Q: What does DFT-r2SCAN give for a (0001) slab of rhombohedral indium tin oxide (In15SnO24) (R-3) (remark: on (0001), next to In and O)?
A: The barrier to splitting adsorbed H2 in r2SCAN is 0.64 eV, the barrier to splitting gaseous H2 in r2SCAN is 0.575 eV and the transition-state energy for splitting H2 in r2SCAN is 0.58 eV.

Task: estimate the DFT-r2SCAN result for a (010) slab of orthorhombic zirconium tantalum carbide (ZrTa2C2) (Immm) (remark: on (010), next to Ta).
Answer: barrier to splitting adsorbed H2 in r2SCAN 0.12 eV, energy of H2's fragments side by side in r2SCAN -2.35 eV and transition-state energy for splitting H2 in r2SCAN -0.10 eV

Task: estimate the DFT-r2SCAN result for the (110) surface of Co2TaGa (Fm-3m) (remark: on (110), next to Ta).
Answer: barrier to splitting adsorbed H2 in r2SCAN 0.02 eV and transition-state energy for splitting H2 in r2SCAN -0.43 eV

Q: What does DFT-r2SCAN give for the (014) surface of Y3Pt4Ge6 (P21/m) (remark: on (014), next to Pt and Y)?
A: The barrier to splitting adsorbed H2 in r2SCAN is 0.09 eV and the transition-state energy for splitting H2 in r2SCAN is -0.13 eV.